Computed values

- the reaction Al(EtCp)(CH3)* → Al(CH3)* + (EtCp)* on Al/Ru-terminated RuAl(110): rev-vdW-DF2 transition-state Al–C bond length for the bond being broken 2.67 angstrom, imaginary frequency of the transition state (magnitude, rigid slab) 101 cm^-1, total net Bader charge of the adsorbed species in the TS geometry 0.18 e, ZPE difference between transition state and initial state -0.01 eV
- reaction Al(CH3)3* → Al(CH3)2* + CH3* on Al-terminated γ-TiAl(110) precovered with 8.8 CH3 per nm², 1.37 nm² cell: rev-vdW-DF2 (remark: the layer has a lower arrangement that the search missed; the saddle has no imaginary mode on a rigid slab; the surface itself rearranges; the layer rearranges into a higher form than its reference, and a lower one may exist; the search may have missed a lower arrangement of the layer; may include a further rebuilding of the surface; the layer is metastable) transition-state Al–C bond length for the bond being broken 2.90 angstrom, ZPE difference between transition state and initial state 0.07 eV
- reaction Al(C2H5)3* → Al(C2H5)2* + C2H5* on Al/Co-terminated CoAl(110) precovered with 4.4 Cl per nm², 0.91 nm² cell: rev-vdW-DF2 (remark: the saddle has no imaginary mode on a rigid slab; the layer rearranges into a higher form than its reference, and a lower one may exist) transition-state Al–C bond length for the bond being broken 2.62 angstrom, total net Bader charge of the adsorbed species in the TS geometry 0.23 e, ZPE difference between transition state and initial state -0.02 eV
- reaction Al(iPr-amd)(CH3)* → Al(iPr-amd)* + CH3* on Co(0001), iPr-amd: N,N'-diisopropylacetamidinate: rev-vdW-DF2 transition-state Al–C bond length for the bond being broken 2.62 angstrom, imaginary frequency of the transition state (magnitude, rigid slab) 138 cm^-1, total net Bader charge of the adsorbed species in the TS geometry 0.62 e, ZPE difference between transition state and initial state -0.08 eV
- the reaction Al(CH3)* → Al* + CH3* on Al/Ir-terminated IrAl(110) precovered with 9.8 Al per nm², 1.02 nm² cell: rev-vdW-DF2 (remark: the search may have missed a lower arrangement of the layer) transition-state Al–C bond length for the bond being broken 2.14 angstrom, imaginary frequency of the transition state (magnitude, rigid slab) 106 cm^-1, total net Bader charge of the adsorbed species in the TS geometry 0.57 e, ZPE difference between transition state and initial state -0.04 eV